Calculated properties

Within r²SCAN+rVV10, the etch reaction MgCl2(s) + N2H4(g) → MgCl2(N2H4)(g) of solid MgCl2 (space group R-3m) is found to have an overall reaction energy per removed atom of 1.31 eV.

Within ωB97M-V//r²SCAN+rVV10, the reaction Hf* + 4 Cl* + 3 H2(g) → Hf vacancy + HfH3Cl(g) + 3 HCl(g) at a top Hf atom (originally bonded to 4 O and 3 Cl) on chlorinated monoclinic HfO2(-111), with 9.2 Cl per nm² (1.31 nm² cell) (remark: r2SCAN+rVV10 missed its lab check on which materials etch; includes the strain of a crowded layer; may include a rearrangement of the surface) is found to have an overall reaction energy per removed atom of 7.83 eV.

The etch reaction 1/2 In2O3(s) + 3 HCl(g) + 2 CH3CN(g) → InCl3(CH3CN)2(g) + 1.5 H2O(g) of solid In2O3 (space group Ia-3) was studied in HSE06-D3(BJ)//r²SCAN+rVV10 (remark: only r2SCAN+rVV10 has a lab check's verdict), where its overall reaction energy per removed atom equals -1.68 eV.

The reaction La* + 3 F* + 3 CH4(g) → La vacancy + La(CH3)3(g) + 3 HF(g) at a top La atom (originally bonded to 9 F) on (0001) surface of LaF3 (1.33 nm² cell) was studied in RPBE//r²SCAN+rVV10 (remark: r2SCAN+rVV10 missed its lab check on which materials etch), where its overall reaction energy per removed atom equals 11.42 eV.

The reaction Hf* + 4 F* + 3 SiCl4(g) → Hf vacancy + HfFCl3(g) + 3 SiFCl3(g) at a top Hf atom (originally bonded to 6 F) on (100) surface of HfF4 (1.52 nm² cell) was studied in rev-vdW-DF2//r²SCAN+rVV10 (remark: r2SCAN+rVV10 missed its lab check on which materials etch), where its overall reaction energy per removed atom equals 1.88 eV.

The reaction Co* + 2 Cl* + en(g) → Co vacancy + CoCl2(en)(g) (en = ethylenediamine) at a top Co atom (originally bonded to 5 Cl) on (10-14) surface of CoCl2 (1.49 nm² cell) was studied in rev-vdW-DF2//r²SCAN+rVV10 (remark: not checked against measurements), where its overall reaction energy per removed atom equals 0.19 eV.

The reaction Al* + 3 F* + 3 C2H6(g) → Al(C2H5)3(g) + 3 HF(g) at the added Al atom (originally bonded to 5 F) on α-AlF3(01-12) plus one AlF3 unit (1.92 nm² cell) was studied in ωB97M-V//r²SCAN+rVV10 (remark: r2SCAN+rVV10 missed its lab check on which materials etch), where its overall reaction energy per removed atom equals 9.40 eV.

The reaction Li* + F* + Hhfac(g) → Li vacancy + Li(hfac)(g) + HF(g) at a top Li atom (originally bonded to 5 F) on (100) surface of LiF (1.18 nm² cell) was studied in r²SCAN+rVV10 (remark: this method missed its lab check on which materials etch), where its overall reaction energy per removed atom equals 3.07 eV.